{"formula": "ZrS₂ (zirconium disulfide)", "case": "two-dimensional crystal, +1.5% uniaxial strain along a shortest lattice vector", "xc": "r²SCAN", "electron affinity (EA) [eV]": 5.21}